CaBaPH [P63mc] / PET-OMat-S+D3(BJ) (machine-learned potential) / Hill-averaged shear modulus G_H 16.24 GPa / Young's modulus (Voigt–Reuss–Hill average) 42.09 GPa / C11 65.26 GPa / C12 30.16 GPa / C13 27.96 GPa / C33 32.17 GPa
Ru3W [I4/mmm] / MACE-MPA-0 (machine-learned potential) / Hill-averaged shear modulus G_H 154.1 GPa / Young's modulus (Voigt–Reuss–Hill average) 397.9 GPa / C11 465.3 GPa / C12 240.2 GPa / C13 245.9 GPa / C33 468.7 GPa
BaCaMo2O8 [I-4] / r2SCAN meta-GGA / Hill-averaged shear modulus G_H 29.69 GPa / Young's modulus (Voigt–Reuss–Hill average) 78.24 GPa / maximum zone-centre vibrational frequency of the computational cell 901.2 1/cm / CaMoO4–BaMoO4 mixing energy (I41/a endmembers as reference) 33.56 meV per atom / Poisson's ratio (Hill) 0.317 / aggregate compressional wave velocity V_P 4.903 km/s
Na2TiCrS4 [P2/m] / MACE-MPA-0 (machine-learned potential) / Hill-averaged shear modulus G_H 33.45 GPa / Young's modulus (Voigt–Reuss–Hill average) 83.68 GPa / Poisson's ratio (Hill) 0.251 / aggregate compressional wave velocity V_P 5.699 km/s / isotropic aggregate V_S 3.286 km/s / θ_D from the mean sound velocity 411.7 K
Ag2Sb [Fm-3m] / SevenNet-l3i5 (machine-learned potential) / Hill-averaged shear modulus G_H 3.94 GPa / Young's modulus (Voigt–Reuss–Hill average) 11.59 GPa / C11 66.11 GPa / C12 62.48 GPa / C44 6.59 GPa / Poisson's ratio (Hill) 0.470
CoFeTaSi [F-43m] / PET-OMat-S (machine-learned potential) / Hill-averaged shear modulus G_H 111.1 GPa / Young's modulus (Voigt–Reuss–Hill average) 286.4 GPa / C11 398.4 GPa / C12 140.1 GPa / C44 100.5 GPa / Poisson's ratio (Hill) 0.289
Zn3As2O8 [P-1] / MACE-MPA-0 (machine-learned potential) / Hill-averaged shear modulus G_H 29.76 GPa / Young's modulus (Voigt–Reuss–Hill average) 77.48 GPa / Poisson's ratio (Hill) 0.302 / aggregate compressional wave velocity V_P 4.731 km/s / isotropic aggregate V_S 2.521 km/s / θ_D from the mean sound velocity 357.3 K
VHf3Ta2C3 [P3m1] / PET-OMAD-S (machine-learned potential) / Hill-averaged shear modulus G_H 92.37 GPa / Young's modulus (Voigt–Reuss–Hill average) 235.0 GPa / C11 335.5 GPa / C12 84.98 GPa / C13 92.01 GPa / C33 336.7 GPa
Zn4SiGeO8 [F-43m] / MACE-MPA-0 (machine-learned potential) / Hill-averaged shear modulus G_H 61.28 GPa / Young's modulus (Voigt–Reuss–Hill average) 164.0 GPa / maximum zone-centre vibrational frequency of the computational cell 744.5 1/cm / Zn2GeO4–Zn2SiO4 mixing energy (Fd-3m endmembers as reference) 1.464 meV per atom / Poisson's ratio (Hill) 0.338 / aggregate compressional wave velocity V_P 6.728 km/s
Sn2GeSe6 [R-3] / rVV10 / Hill-averaged shear modulus G_H 15.01 GPa / Young's modulus (Voigt–Reuss–Hill average) 39.44 GPa / C11 93.14 GPa / C12 31.26 GPa / C13 23.13 GPa / C33 30.44 GPa
SrCoO6I [P312] / DFT (PBEsol) / Hill-averaged shear modulus G_H 52.08 GPa / Young's modulus (Voigt–Reuss–Hill average) 134.7 GPa / C11 230.9 GPa / C12 101.1 GPa / C13 59.42 GPa
KInO2 [P63/mmc] / DFT (PBEsol) / Hill-averaged shear modulus G_H 49.56 GPa / Young's modulus (Voigt–Reuss–Hill average) 126.7 GPa / C11 186.1 GPa / C12 73.80 GPa / C13 44.94 GPa
AlNiMo3Nb3 [Pmm2] / PET-OMat-S (machine-learned potential) / Hill-averaged shear modulus G_H 75.51 GPa / Young's modulus (Voigt–Reuss–Hill average) 199.5 GPa / Poisson's ratio (Hill) 0.321 / aggregate compressional wave velocity V_P 5.824 km/s / isotropic aggregate V_S 2.990 km/s / θ_D from the mean sound velocity 395.4 K
MgHg5Se2Te4 [P3m1] / MACE-MPA-0 (machine-learned potential) / Hill-averaged shear modulus G_H 13.73 GPa / Young's modulus (Voigt–Reuss–Hill average) 36.60 GPa / C11 60.62 GPa / C12 28.40 GPa / C13 21.93 GPa / C33 62.64 GPa
Co3IrTa2 [R-3m] / PET-OMat-S (machine-learned potential) / Hill-averaged shear modulus G_H 120.7 GPa / Young's modulus (Voigt–Reuss–Hill average) 310.8 GPa / C11 419.7 GPa / C12 158.0 GPa / C13 168.7 GPa / C33 372.7 GPa
Hf4Si3GeS4 [I-42m] / rVV10 / Hill-averaged shear modulus G_H 86.02 GPa / Young's modulus (Voigt–Reuss–Hill average) 210.4 GPa / C11 262.5 GPa / C12 41.13 GPa / C13 79.00 GPa / C33 216.3 GPa